ωB97X-D3(BJ) run on gas-phase protolysis Cu(Me-amd) + HCl → CuCl + HMe-amd, HMe-amd: N,N'-dimethylacetamidine, Me-amd: N,N'-dimethylacetamidinate finished: ΔS of reaction at 1 bar and 298 K = 14.5 J/(mol K), zero-point energy difference (products minus reactants) = 15.1 kJ/mol
ωB97X-D3(BJ) run on the gas-phase reaction HfCpCl3 + cyclo[NHSiH2NHSiH2] → Hf(NHSiH2NHSiH2(cyclo[CHCHCHCHCH]))Cl3, second reactant: a molecular model of a silazane ring of two Si; surface modeled: silicon nitride (remark: the new group bends back onto the metal, which a surface may not allow; a structure keeps a stray imaginary mode) finished: ΔS of reaction at 1 bar and 298 K = -180.0 J/(mol K), zero-point energy difference (products minus reactants) = 4.7 kJ/mol
ωB97X-D3(BJ) run on gas-phase reaction Zr(N(CH3)2)4 + Si(OH)(NH2)3 → Zr(OSi(NH2)3)(N(CH3)2)3 + HN(CH3)2, second reactant: a molecular model of a silanol on nitride; surface modeled: silicon nitride (remark: the new group bends back onto the metal, which a surface may not allow) finished: ΔS of reaction at 1 bar and 298 K = -27.3 J/(mol K), zero-point energy difference (products minus reactants) = 7.9 kJ/mol
ωB97X-D3(BJ) run on gas-phase reaction between MoO2F2 and H2 yielding the addition product Mo(OH)2F2 finished: ΔS of reaction at 1 bar and 298 K = -81.5 J/(mol K), zero-point energy difference (products minus reactants) = 24.2 kJ/mol
ωB97X-D3(BJ) run on gas-phase reaction Hf(N(CH3)2)3Cp + cyclo[NHSiH2NHSiH2] → Hf(cyclo[NSiH2NHSiH2])(N(CH3)2)3 + CpH, second reactant: a molecular model of a silazane ring of two Si; surface modeled: silicon nitride (remark: a structure keeps a stray imaginary mode) finished: ΔS of reaction at 1 bar and 298 K = 29.1 J/(mol K), zero-point energy difference (products minus reactants) = -4.4 kJ/mol